1. reaction Ru(CH2CHCHCH2)(PhEt)* → Ru(CH2CHCHCH2)* + PhEt* on Ru(10-15) precovered with 5.9 NH per nm², 1.69 nm² cell, PhEt: ethylbenzene: rev-vdW-DF2 (remark: the barrier may be far too high, as the path may not begin at the reactant's lowest pose; the layer rearranges into a higher form than its reference, and a lower one may exist; the search may have missed a lower arrangement of the layer) r(Ru···C) of the scissile bond in the transition structure 2.39 Å, modulus of the imaginary harmonic frequency of the transition structure on a rigid slab 109 cm-1, net Bader charge of the adsorbate at the transition state -0.57 e, ZPE correction to Ea,fwd -0.03 eV